According to GGA-PBEsol, In3IrCa3Ge2 (P-62m) has a volume of 22.2 Å³/atom.
According to r²SCAN, Co2FeTi3 (P4/mmm) (remark: doubtful) has a density of states within about 0.4 eV of the Fermi level of 0.549 states/eV per atom, a spin polarisation near the Fermi level of 51.17 % and a largest spin moment on one atom of 1.470 μB.
According to TASK, a nitrogen dopant on an oxygen site in RhKO2 (R-3m) (N doping level: 12.5%) has a net spin moment of the cell of 0.999 μB and a largest spin moment on one atom of 0.328 μB.
According to r2SCAN+SOC, the (100) RuYSi surface (P4/nmm) (film thickness 18.7 Å) (remark: doubtful: it includes the strain energy of another functional's geometry) has a surface energy of 1.81 J/m2.